Computed values

Q: What does HISS give for a Hf_La center in hexagonal lanthanum oxide (N↑ − N↓ equivalent to 1 μB at q = 0 and 0 μB at q = -1, higher-lying local minimum at q = 0) (remark: one charge is never the lowest (negative U))?
A: The mass-weighted displacement ΔQ between the charge states (0/-1) is 2.53 amu^½ Å and the largest displacement of an atom between the charge states (0/-1) is 0.09 Å.

Q: What does r2SCAN meta-GGA give for interstitial H in amorphous In-Ga-Sn oxide (In:Ga:Sn = 1:1:1) (charge +1, as a hydroxyl whose O is bonded to Sn at 2.03 Å, Sn at 2.17 Å, with the next O 1.97 Å from H) (remark: a learned potential made the glass; this method's wavenumbers just missed their lab check)?
A: The harmonic O-H stretch wavenumber is 3374 cm-1, the O-H bond length is 0.985 Å and the Bader charge of H is 0.63 e.

Task: estimate the RPBE//r2SCAN+rVV10 result for the etch step (*N)2SiF2 + HF(g) + H2O(g) → (*N)SiF3 + *NH + H2O(g) (HF breaking the Si-N back bond, with H2O as the proton's relay; once the site has reacted with 1 HF; the site also has a dative bond to *NH2) on β-phase Si₃N₄(0001) with mixed surface termination, 6.0 NH₂ plus 6.0 NH per nm² (cell area 1.50 nm²) (remark: not checked against measurements).
Answer: reaction energy (from the separated reactants to the separated products) 0.36 eV and reaction energy (from the separated reactants to the adsorbed products, before desorption) 0.23 eV

Task: estimate the r2SCAN+rVV10//rev-vdW-DF2 result for the reaction Co(acac)2* → Co(acac)* + acac* on Si-terminated CoSi2(111) precovered with 6.1 Co per nm² (1.49 nm² cell, acac: acetylacetonate) (remark: the same calculation in rev-vdW-DF2 missed its lab check on clean surfaces' barriers; the barrier may be too high, as the path starts above the reactants' lowest state; may include the slab's own magnetism; may be bound too weakly, as this method favours another spin).
Answer: energy of the transition state relative to the gas-phase reactant -2.82 eV and energy of the transition state less that on the clean surface, both relative to the gas -1.19 eV